Mg$_{2}$Pd$_{5}$Cu (#55) | r²SCAN | L* (CIELAB colour): 80 | a* value: 2 | CIELAB b* (+ yellow, − blue): 1 | chroma (C*$_{ab}$): 2
Ag$_{2}$Al$_{2}$SeS$_{3}$ (#5) | r²SCAN | bandgap pressure coefficient α$_{P}$: 53.5 meV/GPa | theoretical hydrostatic deformation potential of the gap (dE_g/dlnV): -3.57 eV | theoretical V(∂E$_{g}$^dir/∂V): -3.21 eV | bulk modulus −V(∂P/∂V): 66.7 GPa
Zr$_{2}$VSi$_{2}$ (#127) | r²SCAN | average vanadium spin moment with its induced spin polarisation included: 1.15 μ_B
Heusler V$_{3}$Al | r²SCAN | bulk modulus B$_{0}$: 148 GPa